TiC (titanium carbide) (space group #225), chromium dopant on a titanium site; RPBE on r²SCAN geometries; Cr site moment, m(Cr) 0.96 Bohr magnetons